At the DFT (PBEsol) level, an AlB2N3(100) slab [I-4m2] (slab thickness = 8.1 Å) shows a surface energy of 2.2 J/m2.
At the WC level, an O2Zr(100) slab [P42/nmc] (slab thickness = 9.0 Å) (remark: doubtful: it includes the strain energy of another functional's geometry) shows a surface energy of 1.5 J/m2. In experiments on O2Zr (tetragonal, P42/nmc), the mean surface energy is 0.9 J/m² (nanostructure, surface enthalpy, nanocrystalline samples, area from XRD crystallite size, oxide melt solution calorimetry).
At the PBE+D4 level, the (11-20) surface of SrAl2Si2 [P-3m1] (4.2 Å film) (remark: doubtful: it includes the strain energy of another functional's geometry) shows a surface energy of 1.0 J/m2.
At the DFT (PBE) level, the (010) surface of Ta2O5 [Cmmm] (19.5 Å film) shows a surface energy of 0.7 J/m2.
According to r²SCAN+D3(BJ), a Ga2GeTe(11-20) slab [R3m] (slab thickness = 6.2 Å) (remark: doubtful: it includes the strain energy of another functional's geometry) has a surface energy of 0.7 J/m2.
At the PET-OMat-S (machine-learned potential) level, an Al2CHf4N(11-20) slab [P-3m1] (slab thickness = 4.8 Å) shows a surface energy of 2.1 J/m2.
At the PET-OMat-S (machine-learned potential) level, a hcp Ti(11-20) slab (slab thickness = 7.3 Å) shows a surface energy of 1.8 J/m2. When Ti (P63/mmc) is measured, the mean surface energy is 1.7 J/m².
According to revPBE, the (010) surface of HfO2 [Pca21] (10.0 Å film) (remark: doubtful: it includes the strain energy of another functional's geometry) has a surface energy of 1.9 J/m2.
According to DFT (PBE), a Cu2Ru(001) slab [I4/mmm] (slab thickness = 17.5 Å) has a surface energy of 1.6 J/m2.
At the DFT (PBE) level, a HfO4W(100) slab [P-1] (slab thickness = 15.0 Å) shows a surface energy of 1.6 J/m2.
At the DFT (r2SCAN) level, the (001) surface of PtGa [P213] (5.0 Å film) (remark: doubtful: it includes the strain energy of another functional's geometry) shows a surface energy of 1.1 J/m2.
At the PBE+U level, an ordered Hf0.5Ti0.5O2(010) slab [P21212] (slab thickness = 7.6 Å) (remark: doubtful: it includes the strain energy of another functional's geometry) shows a surface energy of 1.4 J/m2.
According to PET-MAD-S 1.6 (machine-learned potential), the (11-20) surface of HfMoN2 [P-6m2] (7.2 Å film) has a surface energy of 1.2 J/m2.
According to PET-MAD-S 1.6 (machine-learned potential), a hexagonal Si2Ta(0001) slab (slab thickness = 4.4 Å) has a surface energy of 2.3 J/m2.
At the MACE-MPA-0 (machine-learned potential) level, the (10-10) surface of WTiC2 [R-3m] (4.4 Å film) shows a surface energy of 3.3 J/m2.
According to DFT (PBEsol), a NiSn2Zn(10-10) slab [P-3m1] (slab thickness = 10.8 Å) has a surface energy of 0.9 J/m2.
According to PET-OMAD-S+D3(BJ) (machine-learned potential), an AuCl4K(100) slab [I4/mcm] (slab thickness = 3.5 Å) has a surface energy of 0.2 J/m2.
According to MACE-MPA-0 (machine-learned potential), the (11-20) surface of InAlCTe [R3m] (7.1 Å film) has a surface energy of 0.5 J/m2.
At the SevenNet-l3i5 (machine-learned potential) level, a corundum O3V2(0001) slab (slab thickness = 9.5 Å) shows a surface energy of 1.3 J/m2.
At the DFT (LDA) level, an AsGaIn2P2(11-20) slab [P3m1] (slab thickness = 6.2 Å) (remark: doubtful: it includes the strain energy of another functional's geometry) shows a surface energy of 0.8 J/m2.
According to SevenNet-l3i5 (machine-learned potential), a HfN3Ti2(001) slab [Immm] (slab thickness = 4.6 Å) has a surface energy of 2.6 J/m2.
According to DFT (LDA), the (111) surface plane of purple plague (Al2Au) [Fm-3m] (slab thickness = 17.3 Å) (remark: doubtful: it includes the strain energy of another functional's geometry) has a surface energy of 1.3 J/m2.
According to PET-OMAD-S (machine-learned potential), a CuPt-type In0.5Al0.5P(11-20) slab (slab thickness = 8.1 Å) has a surface energy of 0.8 J/m2.
At the PET-OMat-S (machine-learned potential) level, a Mo(001) slab [Im-3m] (slab thickness = 12.6 Å) shows a surface energy of 3.2 J/m2. In experiments on Mo (Im-3m), the mean surface energy is 1.96 J/m² (solid-vapor, at the melting point).